When a zero-bias MIM junction of FE Hf0.5Zr0.5O2(111) (Pca2_1) with Ru(0001) on both sides (6 cation planes thick, ordered alloy, hcp Ru strained to fit the film, abrupt single-domain model, polarization counted from cubic fluorite, with Sr in place of all the outermost cations and 1 O removed for each outermost cation at its top interface, polarized away from the top interface, polarity named as it started, at the interface that the polarization points toward) is calculated with r²SCAN+rVV10 (remark: not checked against measurements; the film didn't stay uniform, so its phase and any polarization are only the starting ones), the interplanar distance from the film's interfacial cation layer to the nearest electrode plane is 2.84 Å, the buckling Δz of the first electrode plane is 0.16 Å, the Bader charge per unit area of the electrode half nearer the interface is -0.53 e/nm², the Bader atomic charge averaged over the film's outermost O atoms is -1.27 e and the signed distance from the film's outermost cation plane to its outermost oxygen atom (outward positive) is 0.82 Å.
We ran r²SCAN+rVV10 on a zero-bias MIM junction of FE Hf0.5Zr0.5O2(001) (Pca2_1) with Mo(110) on both sides (8 cation planes thick, ordered alloy, bcc Mo strained to fit the film, abrupt single-domain model, polarization counted from cubic fluorite, with Al in place of the metal of the electrode's first plane at its top interface, polarized away from the top interface, at the interface that the polarization points toward) (remark: not checked against measurements; an electrode reconstructed; the film reconstructed here) and found that its interplanar distance from the film's interfacial cation layer to the nearest electrode plane is 2.56 Å, its buckling Δz of the first electrode plane is 0.30 Å, its Bader charge per unit area of the electrode half nearer the interface is 0.35 e/nm², its Bader atomic charge averaged over the film's outermost O atoms is -1.26 e and its signed distance from the film's outermost cation plane to its outermost oxygen atom (outward positive) is 1.08 Å.